Computed values

According to PBE+D3(BJ), a neutral Se vacancy (VSe) (next to 3 Sb) in rhombohedral Bi1 Sb1 Se3 (#160) (35-atom cell, chemical potentials of the pure elements) (remark: doubtful) has a formation energy of 1.6 eV.

According to r²SCAN, P substituting for O (PO) (next to 1 Cu and 3 Ga) in hexagonal Cu1 Ga2 In1 O4 (#187) (1 of 16 replaced) has a net spin moment of the cell of 1 μB and a largest spin moment on one atom of 0.248 μB.

According to r²SCAN, Na substituting for K (NaK) in perovskite potassium magnesium trifluoride (#221) (1 of 7 replaced) has a computed widest gap near the Fermi level of 8.109 eV and a computed gap between filled and empty levels of 8.109 eV.

At the PBE+D3 level, Se substituting for Sb in LiSrSb (Pnma) (1 in 8) (remark: doubtful: it includes the strain energy of another functional's geometry) shows a substitution energy of -0.3 eV.

At the GGA-PBEsol level, tetragonal O8 Si3 Ti1 (#81) shows a mean electronic relative permittivity of 2.434, a long-wavelength refractive index (mean over directions) of 1.560 and a birefringence (extraordinary less ordinary index) of 0.013.

At the r²SCAN level, a (001)-oriented orthorhombic Al2 Ga1 surface (#71) (film thickness 17.4 Å) shows a work function of 4.3 eV.

According to GGA-PBEsol, a neutral S vacancy (VS) (site 1 of 5) in trigonal Cd6 S5 Se1 (#156) (36-atom cell, chemical potentials of the pure elements) has a formation energy of 2.8 eV.

According to AM05, rhombohedral La1 O6 Sc1 Y2 (#146) has a computed band gap of 4.3 eV.

At the PET-OMAD-S (machine-learned potential) level, a (001)-oriented B20 nickel monosilicide surface (film thickness 6.8 Å) shows a surface energy of 1.0 J/m2.

According to DFT-LDA, Hf substituting for Ti (HfTi) in a sheet of Cd1 Cl6 Ti1 (1 of 4 replaced) (remark: doubtful: it includes the strain energy of another functional's geometry) has a substitution energy of -1.5 eV.

At the GGA-PBE level, a (110)-oriented orthorhombic Ge1 Te4 Zr1 surface (#36) (film thickness 3.8 Å) shows an ionization energy of 5.0 eV.

According to DFT-LDA, a (11-20)-oriented trigonal silver gallium oxide surface (#156) (film thickness 6.2 Å) has an ionization energy of 6.4 eV.